First-principles data

- CdHg3S4 (space group P-43m), -3% biaxial strain in the (110) plane: r2SCANh computed bandgap 0.70 eV
- CaLaPd2As2 (space group P-3m1, No. 164), -1.5% biaxial strain parallel to (0001): DFT-r2SCAN cell length a 4.248 angstrom, lattice parameter c 8.256 angstrom, ρ_calc 6.971 g/cm³, average nearest-neighbour interatomic distance 2.695 angstrom, minimum first-shell coordination distance d_min of Ca 3.157 angstrom, maximum first-shell bond length around calcium 3.214 angstrom
- Sr2In6Si (space group P-3m1, No. 164): DFT-PBEsol near-Fermi-level density of states (DOS, window half-width ≈ 0.2 eV) 0.446 states/eV per atom, Hill-averaged shear modulus GH 20.60 GPa, Hill-averaged Young's modulus 53.45 GPa, elastic stiffness constant C11 71.91 GPa, elastic stiffness constant C12 29.80 GPa, elastic stiffness constant C13 30.69 GPa
- C14H8S2 (space group P2_1/c, No. 14): HSE06+D3 cell length a 17.34 angstrom, b-axis lattice constant 7.531 angstrom, lattice parameter c 8.273 angstrom, ρ_calc 1.480 g/cm³, average nearest-neighbour interatomic distance 1.215 angstrom, β (conventional cell) 93.61 °
- PoSe2 (space group R-3m, No. 166), uniaxially strained by +2% along [1-100]: DFT (LDA) V/N 27.4 A^3/atom
- Sb4SeS2 (space group R-3m): DFT (LDA) formation enthalpy -0.19 eV/atom
- Cr2Mn3Al (space group P4/mmm), +0.75% biaxial strain in the (100) plane: DFT-r2SCAN near-Fermi-level density of states (DOS, window half-width ≈ 0.2 eV) 0.508 states/eV per atom, strain-induced change in total energy 1.956 meV per atom, mean biaxial stress (tension positive) 3.784 GPa
- Cd3GeS3Te (space group Amm2, No. 38), -1.5% biaxial strain parallel to (001): DD-r2SCANH computed Eg (direct) 2.223 eV
- BaSn (space group P4/mmm): mBEEF formation enthalpy -0.61 eV/atom
- Mn3Pt4Ni4 (space group Immm), -2.25% biaxial strain in the (001) plane: DFT-r2SCAN (remark: not the ground state) magnetic moment per atom 1.36 μ_B/atom
- Ba2RhAu (space group R3m, No. 160): PBEsol+DMFT maximum long-time d-shell magnetic moment in the paramagnetic phase 0.099 μ_B, instantaneous d-shell moment (maximum over sites) 1.006 μ_B, m*/m_band 1.107
- MnAg2 (space group C2/m, No. 12), +0.5% biaxial strain parallel to (010): DFT-PBEsol maximum first-shell bond length around silver 2.920 angstrom, relative change in the (010) interplanar spacing -0.753 %
- CrSeBr (space group C2/m, No. 12): TPSSh computed bandgap 1.67 eV
- Nb2Pt3 (space group Immm): SCAN+rVV10 near-Fermi-level density of states (DOS, window half-width ≈ 0.2 eV) 0.548 states/eV per atom
- Ta2Re2S3Te5 (space group P3m1, No. 156): DFT-HSE06 (remark: doubtful: it includes the strain energy of another functional's geometry) formation enthalpy -0.28 eV/atom
- cinnabar (HgS) (space group P3_221, No. 154), -0.75% biaxial strain parallel to (11-20): rev-vdW-DF2 strain-induced change in total energy 0.420 meV per atom, mean biaxial stress (tension positive) -0.365 GPa
- TiAgAl (space group P6_3/mmc, No. 194): DFT-PBEsol near-Fermi-level density of states (DOS, window half-width ≈ 0.2 eV) 0.936 states/eV per atom, Hill-averaged shear modulus GH 59.73 GPa, Hill-averaged Young's modulus 154.2 GPa, elastic stiffness constant C11 228.9 GPa, elastic stiffness constant C12 91.52 GPa, elastic stiffness constant C13 74.62 GPa
- TlCdCrF6 (space group P312, No. 149): sX-LDA magnetic moment per atom 0.33 μ_B/atom
- Fe5Ga (space group P-3m1, No. 164): PET-OMat-S (machine-learned potential) formation enthalpy -0.07 eV/atom
- Zr4TaGe3 (space group I4/mcm, No. 140): PET-OMat-S (machine-learned potential) compression modulus 131 GPa
- Ni2AuAgIn4 (space group P2/m, No. 10): r2SCAN+rVV10 V/N 19.5 A^3/atom
- TlCoCrO6 (space group P312, No. 149): SOGGA V/N 10.7 A^3/atom
- Rb3CrO4 (space group I-42m), on the lattice of K3CrO4: MGGAC magnetic moment per atom 0.12 μ_B/atom
- InPbSb (space group P6_3mc, No. 186), +3% biaxial strain parallel to (0001): DFT-HSE06 (remark: doubtful) near-Fermi-level density of states (DOS, window half-width ≈ 0.2 eV) 0.287 states/eV per atom